Calculated properties

HSE06 on r2SCAN geometries gives an In atom (with a share of the trapped electrons; neighbours O at 2.12, 2.20 and 2.20 Å; nearest metal In at 2.88 Å; 5.23 Å from the defect) at interstitial H (charge -1; as a hydroxyl; nearest metals In at 2.5 Å, Ga at 2.5 Å, Ga at 2.6 Å, Zn at 2.6 Å and In at 3.1 Å) in reduced-density amorphous InGaZnO₄ (ρ = 5.53 g cm⁻³) (remark: such values missed their lab check, which had only other elements; a learned potential made the glass; metals trap two of the electrons, and in HSE06 such forms are almost never as stable as charge +1; includes a lasting rearrangement of the glass) a C_Q (e²qQ/h) of ¹¹⁵In of 421 MHz and an asymmetry parameter η of the electric field gradient tensor of 0.66.